We ran PBEsol+SOC on LiZr$_2$Mo (P4/mmm) (remark: doubtful: it includes the strain energy of another functional's geometry) and found that its ΔH$_f$ is 0.1 eV/atom. We ran r²SCAN on CsNbS$_3$ (Amm2) (remark: doubtful: it relaxed to a cell whose proportions differ from the given one's by over 8%) and found that its ΔH$_f$ is -1.3 eV/atom. When Cu2SnTe3 (Cm) (Cm order) is calculated with PET-OMat-S (machine-learned potential), the ΔH$_f$ is -0.1 eV/atom. Experimentally, Cu2SnTe3 (phase not stated) has a formation enthalpy of -118.7 kJ/mol (298 K, EMF). When MnCoGe (I4mm) is calculated with r²SCAN (remark: doubtful: it relaxed to a cell whose proportions differ from the given one's by over 8%), the ΔH$_f$ is -0.1 eV/atom.